| Crystal | Symmetry | Case | Functional | Remark | Volume [Å³ per atom] |
|---|---|---|---|---|---|
| Sc₄InAlN₆ | Amm2, no. 38 | - | DFT (PBEsol) | - | 11.0 |
| InGa₂N₃ | Imm2, no. 44 | at 5 GPa | GFN1-xTB (tight binding) | - | 13.4 |
| CSi3 | P-6m2 | +0.75% biaxial strain in the (0001) plane | PET-OMat-S (machine-learned potential) | - | 14.9 |
| AuMgCu2 | P4/mmm | - | PET-OMAD-S (machine-learned potential) | - | 14.1 |
| Cs3RbAuI2Cl | Pm | - | DFT (PBEsol) | - | 47.4 |
| Cs₂P₂SO₅ | Imm2, no. 44 | +1% biaxial strain in the (001) plane | PET-OMat-S (machine-learned potential) | - | 25.9 |
| RbSrSbCl₆ | P312, no. 149 | - | PET-OMAD-S+D3(BJ) (machine-learned potential) | doubtful: it relaxed to a cell whose proportions differ from the given one's by over 8% | 32.3 |
| InGa₂Al₃Sb₆ | P3m1, no. 156 | at 1 GPa | BEEF-vdW | - | 31.0 |
| Ga₃PAsN | Imm2, no. 44 | - | optB88-vdW | - | 18.2 |
| La2TeS | P63/mmc | - | HSE06 hybrid DFT | - | 29.4 |
| AgAuCuZn | Pmmm, no. 47 | - | SevenNet-l3i5 (machine-learned potential) | - | 15.6 |
| Mg₂ZnO₃ | Cc, no. 9 | -1.2% biaxial strain in the (001) plane | DFT (PBEsol) | - | 11.7 |
| WCoIr | Imm2, no. 44 | - | HISS | doubtful: it relaxed to a cell whose proportions differ from the given one's by over 8% | 13.8 |
| TiSnO₄ | Cmmm, no. 65 | - | r2SCAN meta-GGA | - | 11.3 |
| Ge₂S₃ | R3̄, no. 148 | +1% uniaxial strain along [0001] | rVV10 | - | 21.9 |
| Cs₂CdZrO₄ | I4̄, no. 82 | - | optB88-vdW | - | 21.8 |